First-principles data

Formula & Symmetry & Theory & Average bond length from P to its 2 closest atoms [Å] \\
\hline
Na3PN2O6 & Imm2, #44 & DFT (PBEsol) & 1.520 \\
CaP3 (calcium phosphide) & C2/m, #12 & r2SCAN meta-GGA & 2.192 \\